Calculated properties

Compound; Symmetry; Theory; Remark; Formation energy [eV per atom]; expt.
ReCoSi₂; P2₁, monoclinic; TPSS; doubtful: it includes the strain energy of another functional's geometry; -0.44; -
TiPdAgSi; F-43m; PET-MAD-S 1.6 (machine-learned potential); -; -0.24; -
ordered Sn₀.₂Ge₀.₇Si₀.₁; R3m, rhombohedral; MACE-MPA-0 (machine-learned potential); -; 0.05; -
Sr2BiNbTe6; P-3m1; PBE; doubtful: it includes the strain energy of another functional's geometry; -0.57; -
Ba2ZrSnO6; P4/mmm; r2SCAN; doubtful: it includes the strain energy of another functional's geometry; -3.07; -
ScAgCl₄; P2/m, monoclinic; PBE+D3(BJ); -; -1.61; -
MgNiFe₄O₈; F4̄3m, cubic; PBEsol; -; -1.44; -
PdMoTe₄; P2/m, monoclinic; LDA; doubtful: it includes the strain energy of another functional's geometry; -0.12; -
SiO₂; I4₁/amd, tetragonal; SevenNet-0 (machine-learned potential); -; -2.58; SiO2 (α-quartz, P3121): formation enthalpy -217.5 kcal/mol, or -3.144 eV/atom (rotating-bomb calorimetry)
LaTiGa4; P6/mmm; PET-OMat-S (machine-learned potential); -; -0.45; -
Hg₂TiO₄; I4/mmm, tetragonal; PBE; -; -1.23; -
YCuSe2; P21/c; PBEsol; -; -1.26; -
LuDyFe₄; F4̄3m, cubic; PBEsol; -; -0.12; -
OsGe; P213; r2SCAN; -; 0.12; -
ordered TiS₀.₂SeTe₀.₈; P3m1, trigonal; SevenNet-l3i5 (machine-learned potential); doubtful: it includes the strain energy of another functional's geometry; -0.97; -
W₃Al₅; P4/mmm, tetragonal; PET-OMAD-S (machine-learned potential); -; 0.03; -
ordered Sn₀.₂₅Si₀.₇₅O₂; P3m1, trigonal; r2SCAN; doubtful: it includes the strain energy of another functional's geometry; -2.56; -
Y₄Mn₃Ga₁₆; P4/mmm, tetragonal; PBE; -; -0.42; -
CsNaOs4O12; I-4m2; SevenNet-0 (machine-learned potential); doubtful; -1.18; -
In₄Al₂N₃P₃; Cm, monoclinic; PBEsol; doubtful: it includes the strain energy of another functional's geometry; -0.19; -
TaCrN₂; Imm2, orthorhombic; PBEsol; -; -1.01; -
CoNiGeSi; Pmm2, orthorhombic; PET-OMat-S (machine-learned potential); doubtful: it relaxed to a cell whose proportions differ from the given one's by over 8%; -0.27; -
ordered Sn₀.₅Si₀.₅C; P3m1, trigonal; PBE; -; 0.42; -
NbPO₅; Cc, monoclinic; PBE; doubtful: the cell's symmetry or starting geometry may have kept it from a lower structure; -2.16; -